LiTlCl4 in C2/m, sheet, 1 layer
functional: DFT (LDA)
ionization energy: 8.1 eV